Q: What does CCSD(T)//PBE0-D3(BJ) give for the gas-phase reaction CoCl2(OMe2) → CoCl2 + Me2O?
A: The reaction enthalpy for bond cleavage at 298 K is 88.2 kJ mol⁻¹.

Task: estimate the scalar-relativistic PBE0 result for a free pair of neutral gallium and yttrium atoms (lowest state found, head-on (180° c.m. scattering), c.m. energies) (remark: not checked against measurements).
Answer: minimum approach distance at an energy of 1000 eV 0.610 angstrom and minimum approach distance at an energy of 3000 eV 0.4285 angstrom

Task: estimate the HSE06 result for the H–P complex (Hᵢ–P_Si) in α-quartz SiO₂ in P3₂21, #154 (charge +1, spin 1/2, about C1 symmetry, nucleus: O with 1 P at 1.55 Å and 1 Si at 1.68 Å, 1.55 Å from the atom with the most spin) (remark: this charge is never the stable one).
Answer: PAW-sphere p spin population of the atom 0.089 electrons

Task: estimate the r2SCAN result for an Ag-for-Zr substitution in monoclinic ZrO₂ in P2₁/c, #14.
Answer: Q_Bader(Ag), q = +1 1.53 e, Q_Bader(Ag), q = 0 1.40 e, Q_Bader(Ag), q = -1 1.24 e, Q_Bader(Ag), q = -2 1.04 e and Q_Bader(Ag), q = -3 0.70 e

Task: estimate the rev-vdW-DF2 result for the atomic Si adsorbate on the Rh(111) slab (lowest-energy site at a coverage of 1.8 Si/nm²).
Answer: vibrational wavenumber of Si in the frozen host (lowest of its three modes) 205 cm⁻¹, middle of the three vibrational frequencies of Si (host atoms fixed) 209 cm⁻¹ and Si local vibrational mode (LVM) frequency, highest of three, host frozen 333 cm⁻¹

Task: estimate the r2SCAN result for an O atom (bonded to 1 In and 2 Zn; 3.36 Å from the defect) at an O vacancy (charge 0; the missing O was bonded to 1 In, 1 Ga and 1 Zn; nearest metals In at 1.1 Å, Zn at 1.8 Å, Ga at 2.9 Å, Zn at 3.1 Å and Zn at 3.3 Å) in amorphous multicomponent oxide with In, Ga and Zn cations in a mole ratio of 1:1:4 (remark: not checked against measurements; a learned potential made the glass; with the core hole its sign may differ).
Answer: initial-state contribution to the O 1s binding energy shift from the average over O atoms in the defect-free film 0.05 eV and initial-state O 1s core-level shift (CLS) from the same atom's binding energy in the pristine structure -0.07 eV

Task: estimate the r2SCAN result for a Ti atom (bonded to 5 N at 1.97 to 2.14 Å; 2.3 Å from the defect's centre; in the electrode's outer plane) at an O vacancy (2.1 Å into the amorphous HfO2 from the electrode's outer plane) in a stack of TiN(001)–amorphous HfO₂–TiN(001) junction with O added at an areal density of 5.2 nm⁻² (remark: one small model of the interface; the stack has a lower, rebuilt form; includes a wider rearrangement of the stack; atoms move off their sites).
Answer: Bader partial charge q of titanium (ground state) 1.92 e

Q: What does optB88-vdW on rev-vdW-DF2 geometries give for an ordered monolayer of the phosphonic acid C11H23O3P (R-PO(OH)2 → RPO3H* + ½ H2, R = undec-10-enyl) on clean Co(0001) single-crystal surface (areal density 3.81 nm⁻², 1-molecule supercell) (remark: not checked against measurements; uncertain by about 0.2 μB)?
A: The ΔM_spin of the FM slab upon adsorption is 0.1 μB per molecule.